HfTi$_{2}$Pd$_{4}$Sb$_{4}$(1 0 1) in I$\bar{4}$2m, No. 121, terminated by Pd over TiSb, from the bulk band edges | DFT-HSE06 | VBM depth below vacuum 4.53 eV
RbMnO$_{2}$(0 1 0) in P$\bar{1}$, No. 2, terminated by Rb over Rb and 3 O | r2SCAN+U | local moment on the manganese atoms nearest the surface 3.23 μ_B
BaPdTe in I41md, I on Te's site, in the growth that favours it most | r2SCAN+rVV10 with HSE06 band edges | formation energy ΔE$_{f}$ with the Fermi level at the center of the bandgap 1.07 eV
Mg$_{3}$Se$_{2}$S in Cc, No. 9, point defect $\mathrm{Li_{Mg}}$, under growth conditions most conducive to the defect, on the 4a site at (0.02, 0.42, 0.01) | r2SCAN+rVV10 with HSE06 band edges (remark: further charges may be stable) | formation energy ΔE$_{f}$ with the Fermi level at the center of the bandgap 0.35 eV
ZnBeTe2 in Pmn21, Zn on Be's site, in the growth that favours it most | r2SCAN+rVV10 with HSE06 band edges | formation energy ΔE$_{f}$ with the Fermi level at the center of the bandgap -0.01 eV
α-MoB2 in P6/mmm, (10-10) surface, ending in half a plane of Mo over B | DFT-r2SCAN | workfunction 4.32 eV
TaW$_{7}$(1 0 1) in P4/mmm, No. 123, terminated by half a plane of TaW over 2 W | DFT-r2SCAN | workfunction 4.01 eV
SrAg2Te2 in P-3m1, (10-12) surface, ending in Te over Ag, from the bulk band edges | r2SCAN+rVV10 | EA 3.38 eV
r-boron monosulfide, point defect $\mathrm{V_{S}}$, in the growth environment that most promotes this defect | r2SCAN+rVV10 with HSE06 band edges | formation energy (charge +1, Fermi level at VBM) 3.60 eV | formation energy (charge 0, Fermi level at VBM) 3.97 eV | formation energy (charge -1, Fermi level at VBM) 5.69 eV | formation energy (charge -2, Fermi level at VBM) 6.58 eV | formation energy (charge -3, Fermi level at VBM) 9.97 eV | formation energy (charge -4, Fermi level at VBM) 13.24 eV
Heusler Pd$_{2}$HfIn(1 1 1), terminated by Pd over Hf | DFT-r2SCAN | workfunction 4.33 eV
ordered Mg$_{0.5}$Zn$_{0.5}$Te in P$\bar{4}$m2, No. 115, point defect $\mathrm{Co_{Mg}}$ | r2SCAN+rVV10 with HSE06 band edges (remark: further charges may be stable) | free-to-bound emission linewidth at 300 K (hole capture in charge state -1) 0.23 eV
Zr$_{10}$Al$_{6}$O(10$\bar{1}$0) in P$\bar{3}$1m, No. 162, terminated by 2 Al over 2 Zr | DFT-r2SCAN | workfunction 4.40 eV